With PBEsol on r2SCAN geometries, we obtain for vacancy-mediated migration of In in hexagonal MoC in P-6m2, no. 187 (on Mo's site, paired with a vacancy of Mo) (remark: the same calculation in r2SCAN missed its lab check) an activation energy of diffusion at a fixed vacancy concentration of 2.91 eV.

Calculations on Zr migration by the vacancy mechanism in Al3Sc in Pm-3m (starting from Zr on Al's site and a vacancy of Al, whose lowest pair has Zr moved to Sc's site) with optB86b-vdW on r2SCAN geometries (remark: the same calculation in r2SCAN missed its lab check; an upper bound) yield an activation energy of diffusion at a fixed vacancy concentration of 0.94 eV.

Calculations on vacancy-mediated migration of Ga in cubic RhAl in Pm-3m, no. 221 (on Rh's site, paired with a vacancy of Rh) with PBEsol on r2SCAN geometries (remark: the same calculation in r2SCAN missed its lab check; an upper bound) yield an activation energy of diffusion at a fixed vacancy concentration of 3.24 eV.

Calculations on vacancy-mediated migration of Sn in hexagonal NbN in P-6m2, no. 187 (on Nb's site, paired with a vacancy of Nb) with optB86b-vdW on r2SCAN geometries (remark: the same calculation in r2SCAN missed its lab check) yield an activation energy of diffusion at a fixed vacancy concentration of 2.84 eV.

With PBEsol on r2SCAN geometries, we obtain for vacancy-mediated migration of Au in hexagonal TaN in P-6m2, no. 187 (on N's site, paired with a vacancy of N) (remark: the same calculation in r2SCAN missed its lab check; may not be converged with the cell's size) an activation energy of diffusion at a fixed vacancy concentration of 2.87 eV.

Calculations on Li migration by the vacancy mechanism in VN in P-6m2 (on V's site, paired with a vacancy of V) with r²SCAN (remark: this method missed its lab check; a structure wasn't relaxed in its final electronic state) yield an activation energy of diffusion at a fixed vacancy concentration of 1.67 eV.

With r²SCAN, we obtain for vacancy-mediated Ga diffusion on the Ti sublattice in tetragonal Ti2CN in I4_1/amd, no. 141 (an ordered alloy) (remark: this method missed its lab check) an activation energy of diffusion at a fixed vacancy concentration of 4.02 eV.

Calculations on vacancy-mediated migration of Cd in cubic TaC in Fm-3m, no. 225 (on C's site, paired with a vacancy of C) with RPBE on r2SCAN geometries (remark: the same calculation in r2SCAN missed its lab check) yield an activation energy of diffusion at a fixed vacancy concentration of 2.80 eV.